Compound	System	Method	Remark	NQCC C_Q for ¹⁷O [MHz]	Asymmetry ηQ of the quadrupole coupling tensor
InGaZnO4 quenched into the amorphous state at 3 K ps⁻¹	O atom (of a hydroxyl; neighbours In at 2.22 Å (which has 6 O), In at 2.25 Å (6 O), Zn at 2.32 Å (5 O); H at 0.976 Å; 0.98 Å from the defect) at interstitial H (charge +1; as a hydroxyl; nearest metals Zn at 2.3 Å, In at 2.7 Å, In at 2.7 Å, In at 2.8 Å and Zn at 3.0 Å)	HSE06 on r²SCAN geometries	such values missed their lab check; a learned potential made the glass	-5.54	0.27